First-principles data

DFT-r2SCAN predicts that the F-43m AlAs host with selenium incorporated at 3.12% of the arsenic lattice positions (6.8×10²⁰ cm⁻³) (periodic array of neutral dopants, at the undoped r2SCAN lattice, site symmetry -43m) (remark: not checked against measurements) has an average bond length around Se of 2.556 Å, a Se offset from the regular lattice position of 0.00 Å and a mean radius R_1 of the replaced atom's first coordination shell in the dopant-free host of 2.459 Å.